With r2SCAN+U ΔSCF, scaled to measurement, we obtain for CaLa5Si12ON21 (space group P1) an estimated energy of the first Ce³⁺ 4f–5d absorption band of 2.72 eV. Calculations on YSbO3 (space group P21/c) with DD-RSH-CAM with spin-orbit coupling yield a theoretical difference between the lowest direct and fundamental band gaps (E_dir − Eg) in DD-RSH-CAM of 0.07 eV. Calculations on Ca5MgCd4O10 (space group C2/m) with r2SCAN+rVV10 yield a formation energy per atom of -2.45 eV atom⁻¹. With RPBE, we obtain for the (0 0 1) Mn10RhPd33I2 surface (space group Amm2) a DFT (RPBE) adsorption energy for H* of 0.00 eV. With HSE06, we obtain for Mg2Al2O5 (space group Pmma) a volume per atom of 9.3 Å³ per atom. With r2SCAN, we obtain for Cs6Pb6Ti4Si2O21 (space group P-31m) a theoretical bandgap energy of 3.73 eV. Calculations on CsCuMo3O10 (space group P21/m) with r2SCAN+U yield a mass per unit volume of 4.85 g/cm^3 and a formation energy ΔEcp relative to the most competing phases of 7 meV/atom. Calculations on CsCu6O8 (space group C2/m) with r2SCAN yield a volume per atom of 19.4 Å³ per atom. With RPBE, we obtain for the (1 1 2) TiW2B4 surface (space group Immm) a DFT (RPBE) adsorption energy for H* of -0.34 eV. With r2SCAN, we obtain for Ca3Au2Ga9 (space group Immm) a magnetic moment of 0.00 μB/atom. With r2SCAN+rVV10, we obtain for B3ON2F (space group P21) a volume per atom of 10.2 Å³ per atom. With r2SCAN, we obtain for the (1 0 0) MgHf4N5 surface (space group I4/m) a surface energy per unit area of 2.04 J/m^2.